DFT results

perturbation theory (r2SCAN) predicts that orthorhombic WMoTeSe<sub>3</sub> in #31 (temperature: 600, bands: hse06, carriers: electrons, doping: 19) has an electronic permittivity, as AMSET was given it of 13.0.
perturbation theory (r2SCAN) gives Ag2AuGe2Si3P6 in I-42m (temperature: 900, bands: hse06, carriers: holes, doping: 19) an electronic permittivity, as AMSET was given it of 17.5.
perturbation theory (r2SCAN) predicts that orthorhombic CuSbTeSe in #62 (temperature: 600, bands: hse06, carriers: electrons, doping: 19) has an electronic permittivity, as AMSET was given it of 16.1.
perturbation theory (r2SCAN) gives monoclinic CdZnSb<sub>2</sub> in #14 an electronic permittivity, as AMSET was given it of 22.3.
perturbation theory (r2SCAN) predicts that monoclinic Bi<sub>2</sub>AsS<sub>2</sub> in #12 has an electronic permittivity, as AMSET was given it of 15.1.
perturbation theory (r2SCAN) gives Cu3Au3Ta2Te8 in R3m (temperature: 900, bands: hse06, carriers: electrons, doping: 19) an electronic permittivity, as AMSET was given it of 9.4.
perturbation theory (r2SCAN) gives monoclinic vanadium pentoxide in #9 (temperature: 900, bands: hse06, carriers: electrons, doping: 19) an electronic permittivity, as AMSET was given it of 5.5.
perturbation theory (r2SCAN) predicts that LiGa6Si in R-3m (temperature: 900, bands: hse06, carriers: electrons, doping: 19) has an electronic permittivity, as AMSET was given it of 20.4.
perturbation theory (r2SCAN) predicts that ZnAl2GeSb4 in I-42m (temperature: 600, bands: hse06, carriers: electrons, doping: 19) has an electronic permittivity, as AMSET was given it of 13.7.
perturbation theory (r2SCAN) gives orthorhombic Sn<sub>2</sub>SeS in #31 (temperature: 900, bands: hse06, carriers: holes, doping: 19) an electronic permittivity, as AMSET was given it of 12.2.
perturbation theory (r2SCAN) predicts that Sr2CdSb2 in Cmc21 (temperature: 600, bands: hse06, carriers: holes, doping: 19) has an electronic permittivity, as AMSET was given it of 9.9.
perturbation theory (r2SCAN) predicts that Au2InGaTe4 in Pccm has an electronic permittivity, as AMSET was given it of 8.8.
perturbation theory (r2SCAN) gives InGaO3 in R-3 (temperature: 300, bands: hse06, carriers: electrons, doping: 19) an electronic permittivity, as AMSET was given it of 4.3.
perturbation theory (r2SCAN) gives Se11S in C2 an electronic permittivity, as AMSET was given it of 10.0.
perturbation theory (r2SCAN) predicts that Cs2PtIr2Te6 in P-31m (temperature: 300, bands: hse06, carriers: holes, doping: 19) has an electronic permittivity, as AMSET was given it of 10.8.
perturbation theory (r2SCAN) predicts that Ag2CdGeTe4 in I-4 (temperature: 600, bands: hse06, carriers: electrons, doping: 19) has an electronic permittivity, as AMSET was given it of 11.7.
perturbation theory (r2SCAN) gives tetragonal AgCuBeSnTe<sub>4</sub> in #82 (temperature: 600, bands: hse06, carriers: electrons, doping: 19) an electronic permittivity, as AMSET was given it of 12.9.
perturbation theory (r2SCAN) predicts that tetragonal Ag<sub>2</sub>ZnSnTe<sub>4</sub> in #82 (temperature: 900, bands: hse06, carriers: holes, doping: 19) has an electronic permittivity, as AMSET was given it of 11.2.
perturbation theory (r2SCAN) gives orthorhombic indium gallium zinc oxide in #74 (temperature: 300, bands: hse06, carriers: electrons, doping: 19) an electronic permittivity, as AMSET was given it of 4.1.
perturbation theory (r2SCAN) predicts that orthorhombic MgZnSb<sub>2</sub> in #29 (temperature: 600, bands: hse06, carriers: holes, doping: 19) has an electronic permittivity, as AMSET was given it of 17.6.
perturbation theory (r2SCAN) gives orthorhombic Na<sub>3</sub>HTe in #62 an electronic permittivity, as AMSET was given it of 4.0.
perturbation theory (r2SCAN) predicts that delafossite CuRhO<sub>2</sub> (temperature: 600, bands: hse06, carriers: holes, doping: 21) has an electronic permittivity, as AMSET was given it of 9.7.
perturbation theory (r2SCAN) predicts that tetragonal Ag<sub>2</sub>MgSnTe<sub>4</sub> in #82 (temperature: 900, bands: hse06, carriers: electrons, doping: 19) has an electronic permittivity, as AMSET was given it of 9.4.
perturbation theory (r2SCAN) gives trigonal CaCd<sub>2</sub>Sb<sub>2</sub> in #164 (temperature: 600, bands: hse06, carriers: holes, doping: 19) an electronic permittivity, as AMSET was given it of 13.4.
perturbation theory (r2SCAN) predicts that rhombohedral Bi<sub>4</sub>CuSnIr<sub>7</sub>Se<sub>11</sub> in #146 (temperature: 600, bands: hse06, carriers: electrons, doping: 19) has an electronic permittivity, as AMSET was given it of 20.3.
perturbation theory (r2SCAN) predicts that orthorhombic InGa<sub>5</sub>N<sub>6</sub> in #26 (temperature: 300, bands: hse06, carriers: holes, doping: 19) has an electronic permittivity, as AMSET was given it of 5.8.
perturbation theory (r2SCAN) predicts that tetragonal tin diselenide in #122 (temperature: 900, bands: hse06, carriers: holes, doping: 19) has an electronic permittivity, as AMSET was given it of 6.3.
perturbation theory (r2SCAN) predicts that CsAu in Fm-3m (temperature: 600, bands: hse06, carriers: electrons, doping: 19) has an electronic permittivity, as AMSET was given it of 4.0.
perturbation theory (r2SCAN) gives tetragonal Cu<sub>2</sub>AuTaTe<sub>4</sub> in #111 (temperature: 900, bands: hse06, carriers: electrons, doping: 19) an electronic permittivity, as AMSET was given it of 9.2.
perturbation theory (r2SCAN) predicts that rhombohedral CsNaSn<sub>2</sub>Sb<sub>2</sub> in #160 has an electronic permittivity, as AMSET was given it of 10.7.
perturbation theory (r2SCAN) predicts that B1 lanthanum phosphide (temperature: 900, bands: hse06, carriers: electrons, doping: 19) has an electronic permittivity, as AMSET was given it of 18.0.
perturbation theory (r2SCAN) gives MgSb2Te4 in R-3m (temperature: 300, bands: hse06, carriers: electrons, doping: 19) an electronic permittivity, as AMSET was given it of 17.5.